According to r2SCAN+rVV10, monoclinic ordered KTe0.5S1.5 (space group P2_1/c) (at 300 K) has a lattice contribution to the thermal conductivity of 0.80 W m⁻¹ K⁻¹, a lattice thermal conductivity κl in the absence of isotopic disorder of 0.80 W m⁻¹ K⁻¹, a κph with boundary scattering for 100 nm grains of 0.69 W m⁻¹ K⁻¹, a lattice heat diffusivity of 0.63 mm²/s, an isochoric volumetric heat capacity of 1.26 MJ/(m³ K) and a heat-capacity-weighted anharmonic phonon linewidth as a percentage of frequency of 4.5.